| Formula | Symmetry | Method | Result |
|---|---|---|---|
| Tb2ReB6 | Pbam | r²SCAN | shortest B–B bond length 1.73 angstrom; closest Re–B contact distance 2.36 angstrom; closest Tb–B contact distance 2.61 angstrom |
| tetragonal Ca$_{4}$Ag$_{2}$O | I4/mmm, No. 139 | r²SCAN | closest Ca–O contact distance 2.33 angstrom; closest Ca–Ag contact distance 3.03 angstrom |
| tetragonal V$_{2}$MoCo$_{9}$ | P4/mmm, No. 123 | r²SCAN | shortest Co–Co bond length 2.48 angstrom; closest V–Co contact distance 2.48 angstrom; closest Mo–Co contact distance 2.50 angstrom |
| monoclinic CaY$_{2}$HfAs$_{4}$ | P2/m, No. 10 | r²SCAN | closest Hf–As contact distance 2.76 angstrom; closest Y–As contact distance 2.85 angstrom; closest Ca–As contact distance 2.87 angstrom |
| triclinic C$_{20}$H$_{40}$N$_{4}$P$_{2}$ | P$\bar{1}$, No. 2 | r2SCAN+rVV10 | closest C–H contact distance 1.08 angstrom; closest C–N contact distance 1.41 angstrom; closest P–N contact distance 1.74 angstrom |
| FeNiZn | I4mm | r²SCAN | closest Fe–Ni contact distance 2.48 angstrom; closest Ni–Zn contact distance 2.52 angstrom |
| hexagonal Zr$_{6}$BP$_{2}$ | P$\bar{6}$2m, No. 189 | r²SCAN | closest Zr–B contact distance 2.52 angstrom; closest Zr–P contact distance 2.77 angstrom |
| YMg16Al12 | R3m | r²SCAN | shortest Al–Al bond length 2.66 angstrom; closest Mg–Al contact distance 2.80 angstrom; shortest Mg–Mg bond length 3.03 angstrom; closest Y–Mg contact distance 3.08 angstrom |
| TmZn2 | Imma | r²SCAN | shortest Zn–Zn bond length 2.52 angstrom; closest Tm–Zn contact distance 2.99 angstrom |
| RbAgI4 | C2/m | r2SCAN+rVV10 | closest Ag–I contact distance 2.71 angstrom; shortest I–I bond length 2.81 angstrom; closest Rb–I contact distance 3.60 angstrom |
| orthorhombic Cu$_{5}$Zn | Amm2, No. 38 | r²SCAN | shortest Cu–Cu bond length 2.51 angstrom; closest Cu–Zn contact distance 2.55 angstrom |
| monoclinic Pu$_{2}$(CN$_{2}$)$_{3}$ | C2/m, No. 12 | r²SCAN | closest C–N contact distance 1.21 angstrom; closest Pu–N contact distance 2.42 angstrom |
| HgNi2F6 | P-31m | r2SCAN+U | closest Ni–F contact distance 2.00 angstrom; closest Hg–F contact distance 2.32 angstrom |
| rhombohedral EuU$_{4}$N$_{5}$ | R$\bar{3}$m, No. 166 | r²SCAN | closest U–N contact distance 2.38 angstrom; closest Eu–N contact distance 2.61 angstrom |
| triclinic C$_{38}$H$_{34}$Br$_{2}$P$_{2}$Pd | P$\bar{1}$, No. 2 | r2SCAN+rVV10 | closest C–H contact distance 1.08 angstrom; shortest C–C bond length 1.38 angstrom; closest C–P contact distance 1.81 angstrom; closest Pd–P contact distance 2.35 angstrom; closest Pd–Br contact distance 2.45 angstrom |
| monoclinic Ni$_{3}$Ir$_{2}$Pt$_{2}$ | C2/m, No. 12 | r²SCAN | closest Ni–Pt contact distance 2.51 angstrom; closest Ni–Ir contact distance 2.62 angstrom |
| trigonal CsMo(SO$_{4}$)$_{2}$ | P$\bar{3}$, No. 147 | r2SCAN+U | closest S–O contact distance 1.45 angstrom; closest Mo–O contact distance 2.12 angstrom; closest Cs–O contact distance 3.12 angstrom |
| tetragonal ScHf$_{2}$InN | P4/mmm, No. 123 | r²SCAN | closest Hf–N contact distance 2.21 angstrom; closest Sc–N contact distance 2.25 angstrom; closest Sc–In contact distance 3.13 angstrom |
| cubic ScFe$_{3}$C | Pm$\bar{3}$m, No. 221 | r²SCAN | closest Fe–C contact distance 1.96 angstrom; closest Sc–Fe contact distance 2.77 angstrom |
| tetragonal CaZrBi | I4/mmm, No. 139 | r2SCAN+rVV10 | shortest Zr–Zr bond length 3.13 angstrom; closest Zr–Bi contact distance 3.14 angstrom; closest Ca–Bi contact distance 3.20 angstrom |
| orthorhombic Ti$_{2}$Pt$_{8}$Si | Immm, No. 71 | r²SCAN | closest Pt–Si contact distance 2.33 angstrom; closest Ti–Pt contact distance 2.70 angstrom; shortest Pt–Pt bond length 2.71 angstrom |
| orthorhombic TiGeSi | Fdd2, No. 43 | r²SCAN | closest Ge–Si contact distance 2.57 angstrom; closest Ti–Si contact distance 2.58 angstrom |
| Na3NdAc2Se6 | C2/m | r2SCAN+rVV10 | closest Nd–Se contact distance 2.98 angstrom; closest Na–Se contact distance 3.02 angstrom; closest Ac–Se contact distance 3.08 angstrom |
| C7H14ClNO2 | P21/m | r2SCAN+rVV10 | closest H–O contact distance 1.00 angstrom; closest H–N contact distance 1.03 angstrom; closest C–H contact distance 1.09 angstrom; closest C–O contact distance 1.21 angstrom; closest C–N contact distance 1.50 angstrom; closest H–Cl contact distance 2.01 angstrom |